First-principles data

Calculations on CaSnTe<sub>2</sub> (C2/c) (gap: HSE06, wavelength: 1064, thickness: 500) with r²SCAN with spin-orbit coupling, by independent particles and with the shift to HSE06's gap, where absorption reaches 1 per μm (remark: by direct transitions alone, 0.08 eV above the indirect gap) yield a photon energy at which absorption reaches 1 per μm with spin-orbit coupling of 1.65 eV.

With r²SCAN with spin-orbit coupling, by independent particles and with the shift to HSE06's gap, where absorption reaches 1 per μm, we obtain for Rb<sub>2</sub>Te<sub>2</sub> (Pbam) (gap: HSE06, wavelength: 589, thickness: 500) (remark: by direct transitions alone, 0.31 eV above the indirect gap) a photon energy at which absorption reaches 1 per μm with spin-orbit coupling of 1.20 eV.

Calculations on Ca3Mg2Cu2Sb4 (P-3m1) (gap: own, wavelength: 589, thickness: 500) with r²SCAN with spin-orbit coupling, by independent particles and with the shift to r²SCAN's gap, where absorption reaches 1 per μm (remark: by direct transitions alone, 1.09 eV above the indirect gap) yield a photon energy at which absorption reaches 1 per μm with spin-orbit coupling of 1.30 eV.

Calculations on Lu<sub>2</sub>TeS<sub>2</sub> (Immm) (gap: HSE06, wavelength: 589, thickness: 500) with r²SCAN with spin-orbit coupling, by independent particles and with the shift to HSE06's gap, where absorption reaches 1 per μm (remark: by direct transitions alone, 0.46 eV above the indirect gap) yield a photon energy at which absorption reaches 1 per μm with spin-orbit coupling of 2.77 eV.